Li4Ca2MgSi2N6 (C2/m), C(N), 4i site at (0.38, 0, 0.69), under the growth conditions most favorable for the defect by r2SCAN with HSE06 band edges → formation energy with the Fermi level at midgap 0.86 eV
BiScS3 (P21/m), S vacancy, site 2e at 0.73 0.25 0.97, in the growth that favours it most by r2SCAN+rVV10 with HSE06 band edges (remark: further charges may be stable) → formation energy with the Fermi level at midgap 0.80 eV
ordered BeSe0.5S0.5 (I-42d), Be(i), growth conditions most conducive to defect formation by r2SCAN with HSE06 band edges (remark: further charges may be stable) → formation energy with the Fermi level at midgap 2.66 eV
tetragonal silver indium sulfide, H(i), growth conditions most conducive to defect formation by r2SCAN with HSE06 band edges → formation energy with the Fermi level at midgap 1.04 eV
Al4SnO7 (Pmn21), N on O's site, site 4b at 0.22 0.36 0.17, in the growth that favours it most by r2SCAN with HSE06 band edges (remark: further charges may be stable) → formation energy with the Fermi level at midgap 2.49 eV
SrCuSF (P4/nmm), Cl(S), growth conditions most conducive to defect formation by r2SCAN with HSE06 band edges → formation energy with the Fermi level at midgap 1.88 eV
Ba7Zr(BO3)6 (R-3), Be(B), growth conditions most conducive to defect formation by r2SCAN with HSE06 band edges → formation energy with the Fermi level at midgap 0.45 eV
C2H10N2O6P2Zn2 (P21/c), F on O's site, site 4e at 0.43 0.73 0.2, in equilibrium with the phases into which the crystal would decompose by r2SCAN+rVV10 with HSE06 band edges → formation energy with the Fermi level at midgap 1.81 eV